DFT results

Q: What does HSE06 hybrid DFT give for a Fe–Al defect pair (Fe$_{\mathrm{i}}$–Al$_{\mathrm{Si}}$) in Si (charge 0, spin 3/2, about Cs symmetry, nucleus: Si with 4 Si at 2.32 to 2.35 Å, 4.82 Å from the atom with the most spin) (remark: the isotropic part lacks core polarization)?
A: The principal ²⁹Si hyperfine value (smallest in size) is -6.98 MHz, the principal ²⁹Si hyperfine value (middle in size) is -6.99 MHz and the principal ²⁹Si hyperfine value (largest in size) is -10.5 MHz.

Task: estimate the scalar-relativistic CCSD(T) result for an isolated neutral H–Ta atom pair (lowest electronic state found, relative to the separated-atom limit) (remark: not checked against measurements; lacks spin-orbit coupling, which matters here).
Answer: interaction energy (0.45 Å apart) 173.0 eV, interaction energy (0.5 Å apart) 127.6 eV, interaction energy (0.6 Å apart) 71.40 eV, interaction energy (0.7 Å apart) 41.40 eV, interaction energy (0.8 Å apart) 24.46 eV and interaction energy (0.9 Å apart) 14.36 eV